Within r²SCAN, Cu2MgO4 in Fd-3m is found to have a mean Cu Bader volume of 7.5 Å^3, a mean Mg Bader volume of 5.2 Å^3 and a mean O Bader volume of 12.8 Å^3.
K5NaO2Se in P4/mmm was studied in r2SCAN+rVV10, where its mean K Bader volume equals 22.2 Å^3, its mean Na Bader volume equals 14.0 Å^3, its mean O Bader volume equals 26.5 Å^3 and its mean Se Bader volume equals 48.5 Å^3.